intermetallic Ti2PtAl3 (Imma) by r²SCAN → density of states within about 0.4 eV of the Fermi level 0.571 states/eV per atom
intermetallic Ba2Ag4Ga3Al (C222) by HSE12 → density of states within about 0.4 eV of the Fermi level 0.479 states/eV per atom